Crystal, Space group, Method, Result
AuCu5Zn6, "Cmmm, no. 65", r²SCAN, interband ε_2 at 3 eV 9.8; interband ε_2 at 5 eV 5.5
Zr6CuAl2, P-62m, r²SCAN, interband ε_2 at 0.5 eV 45; interband ε_2 at 0.75 eV 30; interband ε_2 at 1 eV 19; interband ε_2 at 1.25 eV 22; interband ε_2 at 1.5 eV 26; interband ε_2 at 2 eV 24
AlMg11Sr, "C2/m, no. 12", r²SCAN, interband ε_2 at 3 eV 4.3; interband ε_2 at 5 eV 1.0
La2Ge2Se, R-3m, r2SCAN+rVV10, interband ε_2 at 3 eV 8.3; interband ε_2 at 5 eV 11
Co3Ge2La, "P63/mmc, no. 194", r²SCAN, interband ε_2 at 0.5 eV 58; interband ε_2 at 0.75 eV 45; interband ε_2 at 1 eV 43; interband ε_2 at 1.25 eV 31; interband ε_2 at 1.5 eV 24; interband ε_2 at 2 eV 15
AlPdScZn, "F-43m, no. 216", r²SCAN, interband ε_2 at 0.5 eV 19; interband ε_2 at 0.75 eV 20; interband ε_2 at 1 eV 16; interband ε_2 at 1.25 eV 37; interband ε_2 at 1.5 eV 34; interband ε_2 at 2 eV 12
Mg2NiZn2, "Ibam, no. 72", r²SCAN, interband ε_2 at 3 eV 13; interband ε_2 at 5 eV 2.8
Al2PdZr, "Pnma, no. 62", r²SCAN, interband ε_2 at 0.5 eV 42; interband ε_2 at 0.75 eV 32; interband ε_2 at 1 eV 34; interband ε_2 at 1.25 eV 35; interband ε_2 at 1.5 eV 33; interband ε_2 at 2 eV 26
Ba2CaPt2, Immm, r²SCAN, interband ε_2 at 0.5 eV 26; interband ε_2 at 0.75 eV 20; interband ε_2 at 1 eV 18; interband ε_2 at 1.25 eV 16; interband ε_2 at 1.5 eV 13; interband ε_2 at 2 eV 10
Cu3Ge, "Pm-3m, no. 221", r²SCAN, interband ε_2 at 3 eV 8.3; interband ε_2 at 5 eV 7.3
NiPdSi2, "P21/m, no. 11", r²SCAN, interband ε_2 at 0.5 eV 26; interband ε_2 at 0.75 eV 18; interband ε_2 at 1 eV 18; interband ε_2 at 1.25 eV 15; interband ε_2 at 1.5 eV 15; interband ε_2 at 2 eV 18
Ge2Os2Th, "I4/mmm, no. 139", r²SCAN, interband ε_2 at 3 eV 14; interband ε_2 at 5 eV 12
In12La4Pt, "Im-3m, no. 229", r²SCAN, interband ε_2 at 3 eV 9.2; interband ε_2 at 5 eV 8.5
BaMgRhSr, "R3m, no. 160", r2SCAN+rVV10, interband ε_2 at 3 eV 6.6; interband ε_2 at 5 eV 2.3
ScAgZnGa, F-43m, r²SCAN, interband ε_2 at 3 eV 12; interband ε_2 at 5 eV 8.4
Ag2GeHgSe2Te2, "Fmm2, no. 42", r2SCAN+rVV10, interband ε_2 at 3 eV 5.9; interband ε_2 at 5 eV 6.6